Calculated properties

[DFT (r2SCAN)] FeCo6 (R-3), (0001) facet: electron work function = 5.09 eV
[HSEsol] GaAlSb2 (R3m): atomic volume = 28.4 Å³ per atom